Computed values

hydroxylated α-cristobalite SiO2(101) (single silanols, 4.9 OH/nm²), band of the rock of CH3 bonded to O (4 modes per cell) at the reacting site after the step O-Hf(OMe)3* + H2O → O-Hf(OH)(OMe)2* + MeOH (earlier: Hf(OMe)4 monomer binds at O-H and loses OMe as MeOH), cell covering 1.6 square nanometres
functional: rev-vdW-DF2
remark: such values missed their lab check in r2SCAN+rVV10; the product may have lower forms
harmonic freq. (intensity-weighted avg.): 1143 cm^-1

a Si dangling bond (backed by one Ge, one O and one Si) near the interface of HfO2/SiO2 on Si0.75Ge0.25(001) strained to Si, 0.6 Å into the Si0.75Ge0.25 from interface 1, the upper (001) face of Si0.75Ge0.25 against SiO2, total charge -1, reaction: Si-H → bare Si + H in a nearby bond
functional: r2SCAN meta-GGA
remark: one path at one site in one model; the bonds that change differ from those named; only H's modes are counted; the same calculation in HSE06 missed its lab check
zero-point energy contribution to the forward reaction barrier for hydrogen (¹H): -0.130 eV
ZPE correction to the forward barrier (D): -0.092 eV
change in reverse barrier height due to zero-point energy, H case: -0.112 eV
ZPVE correction to the reverse reaction barrier with D: -0.080 eV
ZPE correction to ΔE_rxn with ordinary hydrogen (protium): -0.018 eV
ΔE_ZPE (reaction, D): -0.013 eV

a-Si:H with 10 at.% H (H12Si108 model), reaction Si-Si + H2S → Si-SH + H-Si of one molecule with one Si-Si bond, one typical bond, r = 2.41 Å, CN = 4 for the attacked Si and 4 for the leaving Si, all neighbors Si, leaving-atom angles to the bond 90°/107°/118°
functional: PBE0-D3(BJ) on r2SCAN+rVV10 geometries
remark: not checked against measurements; a learned potential made the glass; some cells of the glass have a lower form
energy of the molecular precursor state relative to the gas-phase molecule plus the empty glass: 0.04 eV

c-Si, Te-Te pair (TeSi–TeSi), charge +1, spin 1/2, about C3v symmetry, nucleus: Si with 3 Si at 2.33 to 2.35 Å and 1 Te at 2.57 Å, 4.88 Å from the atom with the most spin, mean of 3 alike
functional: HSE06 hybrid DFT
remark: probably depends on the cell's size; the isotropic part lacks core polarization
isotropic part of the ²⁹Si hyperfine tensor: -1.91 MHz
anisotropic part b of the silicon-29 hyperfine interaction (where A∥ = a + 2b): -0.81 MHz

diffusion of the interstitial H along the (011) twin boundary in C54 TiSi2, with a the shortest axis and c the longest
functional: DFT (PBEsol)
remark: not checked against measurements
segregation energy referenced to the identical defect in bulk TiSi2 (negative values favor segregation): -0.48 eV

GaAl3P4 (space group P-43m), Sb on Ga's site, an ordered alloy
functional: DD-RSH-CAM
remark: a charge may not be stable
(1−/0) thermodynamic transition level above the valence band edge: 2.40 eV
(1−/0) thermodynamic transition level below the conduction band edge: 0.07 eV

HfC (space group Fm-3m), Ga migration by the vacancy mechanism, on C's site, paired with a vacancy of C
functional: optB86b-vdW on r2SCAN geometries
remark: the same calculation in r2SCAN missed its lab check
E_a for diffusion at constant c_v: 3.22 eV

amorphous In-Zn oxide (In:Zn = 1:5), In atom (bonded to 6 O at 2.14 to 2.30 Å), defect-free, quenched sample 4
functional: r2SCAN with semicore states
remark: such values missed their lab check, which had only other elements; a learned potential made the glass
¹¹⁵In C_Q: -96 MHz

dissociation of adsorbed SiH2I2 into adsorbed SiHI2 and H on Co/Si-terminated CoSi(100) with 5.1 preadsorbed I atoms per nm², 1.17 nm² of surface per periodic cell
functional: RPBE//rev-vdW-DF2
remark: the layer rearranges into a higher form than its reference, and a lower one may exist; the search may have missed a lower arrangement of the layer; any barrier to entering the layer is left out
E_TS relative to the gas-phase reactant: 1.86 eV

reactant-complex minimum on the gas-phase potential energy surface for the protolysis InCl3 + HN(CH3)2 → In(N(CH3)2)Cl2 + HCl, spin multiplicity 1
functional: ωB97M-V//ωB97X-D3(BJ)
remark: not checked against measurements
enthalpy at 298 K with respect to the infinitely separated reactants: -145.6 kJ mol⁻¹

alpha-CaF2, La atom occupying a Ca lattice site (LaCa), overall spin moment 1 μB when the defect charge is 0, 0 μB when it is -1, metastable arrangement when it is -1
functional: r2SCAN meta-GGA
remark: one charge would lose its carrier to a band; this method missed its lab check
(1−/0) thermodynamic transition level above the valence band edge: 8.27 eV
(1−/0) thermodynamic transition level below the conduction band edge: -0.24 eV

amorphous In-Ga-Zn oxide (In:Ga:Zn = 3:2:1), O atom (bonded to 1 In and 2 Ga; 2.87 Å from the defect) at an O vacancy (charge 0; the missing O was bonded to 1 In and 2 Ga; nearest metals Ga at 1.5 Å, In at 1.9 Å, Ga at 2.2 Å, Ga at 3.4 Å and Ga at 3.5 Å)
functional: LAK on r2SCAN geometries
remark: such values missed their lab check; a learned potential made the glass
¹⁷O NMR quadrupolar coupling parameter C_Q: 5.33 MHz